DFT results

strontium lutetium oxide (Cmcm), Ca-for-Sr substitution, 1-in-4 replacement by r2SCAN => substitution energy E_sub -0.14 eV
aluminum zirconium carbide Al4Zr2C5 (R-3m), Cl-for-C substitution (next to 3 Al and 3 Zr), 1-in-20 replacement by OFR2 (remark: doubtful: it includes the strain energy of another functional's geometry) => substitution energy E_sub 0.05 eV